ordered GeS0.5Te0.5 (space group Cm), -4.5% [010] uniaxial strain by DFT (PBEsol) -> atomic volume 22.5 Å^3/atom
CaNi2O4 (space group I4_1/a), biaxial ε∥ = +2.4%, (001) plane by DFT (PBEsol) -> (001) out-of-plane strain -1.320 %